Relaxed structures from a DFT study of these cases:
- interstitial C in CaSi (Cmcm)
- interstitial C next to a vacancy of Ca in CaSi (Cmcm)
- C on Si's site in CaSi (Cmcm)

They can include metastable forms and reference structures, such as a clean host or a free molecule. Learned potentials proposed many of the starting structures, and made any amorphous part.

A periodic cell (CCa95Si96), relaxed in r2SCAN:
192
Lattice="18.1687 0 0 -9.0843 10.7048 -11.6969 -9.0843 10.7048 11.6969" pbc="T T T"
Si 2.289 11.435 -10.746
Si 6.809 11.426 -10.745
Si -6.829 11.458 -10.739
Si -2.265 11.453 -10.734
Si -6.82 9.995 -8.783
Si -2.263 9.999 -8.784
Si 2.278 9.985 -8.78
Si 6.811 9.984 -8.779
Ca -9.093 12.196 -8.789
Ca -4.545 12.194 -8.782
Ca 0.014 12.195 -8.786
Ca 4.546 12.195 -8.792
Ca 0.004 9.236 -6.829
Ca 4.543 9.23 -6.83
Ca 9.083 9.233 -6.83
Ca -4.53 9.26 -6.832
Si 2.278 11.449 -6.829
Si -6.821 11.454 -6.828
Si -2.26 11.457 -6.826
Si 6.811 11.45 -6.829
Ca -11.359 14.577 -6.832
Ca -6.818 14.572 -6.83
Ca -2.265 14.572 -6.83
Ca 2.278 14.576 -6.831
Si -0.017 4.649 -4.873
Si 4.539 4.626 -4.877
Si 9.017 4.631 -4.878
Ca 2.285 6.845 -4.873
Ca 6.813 6.844 -4.878
Ca 11.344 6.846 -4.873
Si -6.82 9.985 -4.879
Si -2.26 9.99 -4.873
Si 2.278 9.981 -4.879
Si 6.812 9.98 -4.879
Ca -9.09 12.194 -4.876
Ca -4.54 12.191 -4.875
Ca 0.009 12.193 -4.874
Ca 4.544 12.194 -4.876
Si -9.09 15.316 -4.875
Si -4.542 15.31 -4.875
Si 0.008 15.317 -4.875
Si 4.543 15.327 -4.874
Si 13.757 4.887 -4.805
Ca -2.232 6.834 -4.811
Ca 11.407 3.833 -2.977
Ca 2.278 3.889 -2.93
Ca 6.813 3.871 -2.931
Si 0.067 6.094 -2.924
Si 4.563 6.09 -2.927
Si 9.073 6.087 -2.93
Ca 0.007 9.221 -2.921
Ca 4.546 9.231 -2.926
Ca 9.081 9.233 -2.924
Ca -4.537 9.258 -2.917
Si 2.276 11.446 -2.925
Si 6.811 11.445 -2.924
Si -6.822 11.45 -2.924
Si -2.26 11.45 -2.921
Ca -11.359 14.575 -2.923
Ca -6.818 14.57 -2.922
Ca -2.266 14.569 -2.921
Ca 2.276 14.574 -2.921
Si -13.627 16.793 -2.922
Si -9.089 16.783 -2.923
Si -4.542 16.773 -2.922
Si 0.006 16.781 -2.921
Si -4.559 6.263 -2.836
Ca 13.682 1.53 -1.064
Ca -0.067 1.523 -1.032
Ca 4.541 1.488 -0.981
Ca 9.097 1.478 -0.986
Si 0.034 4.644 -0.979
Si 4.554 4.622 -0.98
Si 9.074 4.624 -0.982
Si 13.606 4.681 -0.984
Ca -2.253 6.755 -1.032
Ca 2.291 6.84 -0.981
Ca 6.816 6.84 -0.976
Ca 11.335 6.854 -0.977
Si -6.822 9.993 -0.967
Si -2.264 9.976 -0.973
Si 2.275 9.981 -0.976
Si 6.812 9.978 -0.971
Ca -9.092 12.194 -0.969
Ca -4.542 12.187 -0.969
Ca 0.007 12.187 -0.968
Ca 4.542 12.192 -0.968
Si -9.092 15.318 -0.97
Si -4.544 15.31 -0.969
Si 0.007 15.316 -0.967
Si 4.543 15.322 -0.972
Ca -11.356 17.541 -0.973
Ca -6.815 17.519 -0.965
Ca -2.269 17.516 -0.965
Ca 2.274 17.541 -0.969
Ca -2.275 3.884 0.923
Ca 11.367 3.875 0.948
Ca 2.269 3.87 0.956
Ca 6.817 3.87 0.967
Si -4.55 6.104 0.974
Si 0.01 6.094 0.967
Si 4.549 6.084 0.972
Si 9.085 6.088 0.971
Ca -4.541 9.225 0.964
Ca -0.01 9.212 0.963
Ca 4.544 9.219 0.973
Ca 9.083 9.231 0.979
Si -2.267 11.442 0.979
Si 2.275 11.427 0.987
Si 6.807 11.448 0.982
Si -6.822 11.454 0.986
Ca -11.364 14.58 0.993
Ca -6.821 14.573 0.987
Ca -2.271 14.569 0.983
Ca 2.281 14.579 0.991
Si -13.621 16.796 0.976
Si -9.087 16.784 0.982
Si -4.542 16.781 0.982
Si 0.007 16.787 0.982
Ca -13.63 19.938 0.983
Ca -9.086 19.928 0.978
Ca -4.543 19.921 0.973
Ca 0.004 19.93 0.972
Si -0.005 4.621 2.91
Si 4.544 4.608 2.917
Si 9.092 4.613 2.915
Si 13.628 4.627 2.912
Ca -2.272 6.837 2.911
Ca 2.273 6.82 2.92
Ca 6.816 6.829 2.923
Ca 11.354 6.843 2.927
Si 2.256 9.908 2.899
Si -6.819 9.981 2.932
Si -2.275 9.972 2.926
Si 6.81 9.969 2.92
Ca -9.1 12.198 2.945
Ca -4.546 12.189 2.931
Ca 0.01 12.175 2.932
Si -9.1 15.329 2.945
Si -4.55 15.317 2.932
Si -0.007 15.322 2.928
Si 4.547 15.371 2.948
Ca -6.81 17.543 2.924
Ca -2.272 17.539 2.921
Ca -11.341 17.567 2.925
Ca 2.278 17.555 2.933
Ca 4.53 12.184 2.964
Si 2.259 11.349 4.836
Si -13.57 16.959 4.818
Si -4.542 6.088 4.87
Si -0.004 6.077 4.87
Si 4.542 6.071 4.869
Si 9.092 6.079 4.867
Ca -4.548 9.229 4.878
Ca -0.015 9.202 4.872
Ca 4.537 9.196 4.866
Ca 9.09 9.218 4.874
Si -2.269 11.438 4.877
Si 6.814 11.399 4.888
Si -6.828 11.451 4.885
Ca 2.32 14.529 4.897
Ca -11.42 14.586 4.931
Ca -6.829 14.579 4.891
Ca -2.273 14.575 4.876
Si -9.063 16.808 4.878
Si -4.537 16.795 4.87
Si 0.002 16.794 4.872
Ca -2.275 6.833 6.822
Ca 2.269 6.817 6.822
Ca 6.817 6.806 6.816
Ca 11.356 6.835 6.822
Si 2.251 9.92 6.824
Si 6.825 9.875 6.802
Si -6.821 9.981 6.825
Si -2.273 9.968 6.824
Ca -4.545 12.191 6.823
Ca 0.043 12.182 6.821
C 3.632 14.19 6.79
Ca 4.534 12.092 6.858
Ca -9.156 12.224 6.87
Ca -4.549 9.23 8.772
Ca -0.012 9.204 8.776
Ca 4.535 9.188 8.781
Ca 9.095 9.206 8.773
Si 6.818 11.294 8.767
Si -2.268 11.439 8.769
Si 2.264 11.356 8.812
Si -6.831 11.453 8.77
Si 2.264 9.915 10.745
Si 6.813 9.898 10.744
Si -6.823 9.983 10.719
Si -2.273 9.972 10.721
